| Formula | Space group | Case | Theory | Remark | Result |
|---|---|---|---|---|---|
| GaInSSe<sub>2</sub> | R3m | isolated sheet, 1 layer | r2SCAN+rVV10 | doubtful | electron affinity 4.05 eV |
| CuCoNb | Amm2 | Ir<sub>Co</sub> center (6-fold site), 1 in 12 | r2SCAN | - | unit-cell parameter a 8.015 Å; unit-cell parameter b 4.769 Å; lattice parameter c 8.461 Å; average distance from the impurity site to the 6 nearest atoms 2.510 Å; relative change in mean atomic volume 0.920 % |
| Ge<sub>3</sub>SiC | C2/m | N<sub>C</sub> center, 1 in 6 | r2SCAN | - | unit-cell parameter a 12.10 Å; unit-cell parameter b 3.828 Å; lattice parameter c 9.011 Å; mean shortest interatomic distance from the doping site 1.250 Å; relative change in mean atomic volume 2.718 % |
| IrFr<sub>3</sub>F<sub>6</sub> (110) surface | Fm-3m | 6.8 Å film | r2SCAN+D3(BJ) | doubtful: the cells may differ in a second way, such as a distortion that only some of them made, so their differences needn't come from the stated change | E<sub>surf</sub> 0.26 J/m2 |
| TaS<sub>2</sub> | P4<sub>2</sub>/mnm | - | HSE06 | - | theoretical energy gap 0.00 eV |
| W<sub>7</sub>Ta | Pm-3 | Hf<sub>Ta</sub> center, 1 in 8 | HSE06 | - | substitution energy E<sub>sub</sub> 1.07 eV |
| InGa4As2Sb3 | I-4m2 | (100) surface, 6.4 Å film | r2SCAN | - | mean NN distance 2.566 Å; height difference between the highest and lowest nuclei in the film 5.060 Å; shortest interatomic contact 2.449 Å |
| In<sub>6</sub>Pd | P4/mmm | In<sub>Pd</sub>[0] center, 28-atom cell | HSE06 | - | density of states within about 0.4 eV of the Fermi energy 0.398 states/eV per atom |
| Zr2CuS4 | I41/amd | Au substituting for Cu, 1 in 4 | GFN1-xTB (tight binding) | - | density of states within about 0.4 eV of the Fermi energy 1.764 states/eV per atom |
| Zr<sub>2</sub>BTe (11-20) surface | P6<sub>3</sub>/mmc | 7.2 Å film | HSE06 | - | density of states within about 0.2 eV of the Fermi energy 0.393 states/eV per atom |
| TaSe<sub>2</sub> | P-6m2 | Br<sub>Se</sub> center (site 1 of 4), 1 in 24 | rVV10 | - | substitution energy E<sub>sub</sub> -0.53 eV |
| AlGa<sub>4</sub>In<sub>3</sub>P<sub>8</sub> | Pm | Vac<sub>P</sub>[0] center (site 2 of 8), 32-atom cell, from the pure elements | r2SCAN | - | ΔE<sub>f</sub> 4.05 eV |
| BiHgAs (11-20) surface | P3m1 | 4.1 Å film | r2SCAN | - | electron affinity 4.09 eV |
| Zr<sub>3</sub>Hf<sub>4</sub>N<sub>8</sub> | C2/m | W<sub>Zr</sub> center (site 2 of 2), 1 in 6 | r2SCAN+D3(BJ) | doubtful: it includes the strain energy of another functional's geometry | substitution energy E<sub>sub</sub> 4.08 eV |
| AlTaTiC | P-6m2 | - | HSE06 | - | density of states within about 0.4 eV of the Fermi energy 0.249 states/eV per atom |
| GeO | Pca2<sub>1</sub> | isolated sheet, 2 layers | r2SCAN+rVV10 | - | cleaving energy 0.36 J/m2 |
| Sn<sub>2</sub>AuSb (11-20) surface | R3m | 6.2 Å film | HSEsol | doubtful: it includes the strain energy of another functional's geometry | E<sub>surf</sub> 0.46 J/m2 |
| Bi<sub>2</sub>Ni (110) surface | Pa-3 | 6.9 Å film | vdW-DF3-opt1 | - | vacuum work function 4.26 eV |
| AlCuIrTi | F-43m | Pt<sub>Ir</sub> center, 1 in 8 | vdW-DF3-opt1 | - | density of states within about 0.4 eV of the Fermi energy 0.628 states/eV per atom |
| AlCu<sub>3</sub>Ti<sub>2</sub> (010) surface | Cmmm | 6.3 Å film | PBEsol | - | net magnetic moment μ 0.17 μB/atom |
| Ni<sub>2</sub>NbSi<sub>2</sub> | I4/mmm | Co<sub>Ni</sub> center, 1 in 10 | LDA | - | density of states within about 0.4 eV of the Fermi energy 0.606 states/eV per atom; total spin moment per cell 0.002 Bohr magnetons; maximum local spin moment 0.001 Bohr magnetons |
| Ni<sub>5</sub>PdFe<sub>2</sub>Mn<sub>2</sub> | Pmmm | - | PBEsol | - | compression modulus 157 GPa |
| SnZnO<sub>3</sub> | Pnc2 | - | PBEsol | - | m<sub>e</sub>* 0.17 m_0 |
| SrAg2Al5 | Immm | Mg substituting for Ag, 1 in 8 | r2SCAN | - | unit-cell parameter a 4.184 Å; unit-cell parameter b 7.507 Å; lattice parameter c 10.22 Å; average distance from the impurity site to the 7 nearest atoms 2.774 Å; relative change in mean atomic volume 1.216 % |